With DFT (r2SCAN), we obtain for an O atom (bonded to 1 Ga and 2 Zn; 3.40 Å from the defect) at an O vacancy holding one H (charge -1; as H on metal; the missing O was bonded to 1 In and 2 Ga; nearest metals Ga at 1.6 Å, Ga at 1.8 Å, In at 2.3 Å, Zn at 3.2 Å and Zn at 3.2 Å) in low-density non-crystalline InGaZnO₄ (mass density 4.75 g/cm³) (remark: such values missed their lab check; a learned potential made the glass; metals trap two of the electrons, and in HSE06 such forms are almost never as stable as charge +1) a ¹⁷O C_Q of 5.08 MHz and a quadrupolar asymmetry parameter ηQ of 0.09.